{"compound": "α-quartz silicon(IV) oxide", "space_group": "P3₂21", "system": "(N_{O} + P_{Si}) complex, charge +1, spin 1/2, about C1 symmetry, nucleus: O with 1 P at 1.53 Å and 1 Si at 1.67 Å, 2.52 Å from the atom with the most spin", "method": "PBEsol on HSE06 geometries", "¹⁷O isotropic hyperfine coupling constant [MHz]": -13.2, "electron–nuclear dipolar coupling constant T for ¹⁷O (A∥ = A_iso + 2T) [MHz]": -10.0, "eQV_zz/h at the ¹⁷O nucleus [MHz]": -6.68, "Voronoi spin population of the atom [electrons]": 0.056}
{"compound": "baddeleyite-type hafnium dioxide", "system": "point defect Moᵢ, charge -1, spin 1/2, about C1 symmetry, nucleus: O with 4 Hf at 2.16 to 2.25 Å, 3.04 Å from the atom with the most spin", "method": "hybrid DFT (HSE06)", "¹⁷O isotropic hyperfine coupling constant [MHz]": -30.1, "electron–nuclear dipolar coupling constant T for ¹⁷O (A∥ = A_iso + 2T) [MHz]": -4.26, "eQV_zz/h at the ¹⁷O nucleus [MHz]": -0.58, "η_Q": 0.06, "Voronoi spin population of the atom [electrons]": 0.043, "atomic s spin population ρ_s (PAW sphere) [electrons]": 0.003}
{"compound": "alpha-aluminium oxide", "space_group": "R3̄c", "system": "(C_{Al} + V_{Al}) complex, charge +3, spin 5/2, about C1 symmetry, nucleus: O with 4 Al at 1.86 to 2.08 Å, 2.43 Å from the atom with the most spin", "method": "PBEsol on HSE06 geometries", "¹⁷O isotropic hyperfine coupling constant [MHz]": -3.18, "electron–nuclear dipolar coupling constant T for ¹⁷O (A∥ = A_iso + 2T) [MHz]": -5.87, "eQV_zz/h at the ¹⁷O nucleus [MHz]": -1.37, "Voronoi spin population of the atom [electrons]": 0.191}